Formula & Symmetry & Case & Method & c-axis lattice parameter [Å] & Volumetric mass density [g/cm³] & Mean NN distance [Å] & Minimum distance from Ba to its nearest neighbors [Å] & Longest Ba–neighbour distance in the first coordination sphere [Å] & Average strain perpendicular to the loading direction [%] \\
\hline
Ba1 N4 Sn2 Sr1 & I-4 & under uniaxial strain of +0.5% in the [110] direction & r2SCAN & 7.843 & 6.040 & 2.225 & 2.721 & 2.721 & -0.239 \\